Computed values

Within HSE06@PBE, a 2D form of antimony sulfide is found to have a calculated band gap of 1.94 eV.

Within r2SCAN+SOC, Pt2CuAl6 (I4/mmm) is found to have a density of states within about 0.2 eV of the Fermi level of 0.347 states/eV per atom.